DFT results

r2SCAN predicts that Sc3Fe2Ge3 in Cmcm has a net magnetization of 0.00 μ_B/atom.
HSE06 gives Sr2CeThAs4 in P2/m a calculated Eg (direct) of 0.91 eV, a calculated Eg (with SOC) of 0.80 eV and a calculated spin-orbit-corrected direct band-gap energy of 0.82 eV.
r2SCAN gives RuAuAl2 in Cmmm an imaginary part of the interband dielectric function at 3 eV of 11 and an imaginary part of the interband dielectric function at 5 eV of 11.
r2SCAN predicts that U3Si2C2 in I4/mmm has a magnetic polarization J of 0.14 T and a spin polarisation at the Fermi level of 57 %.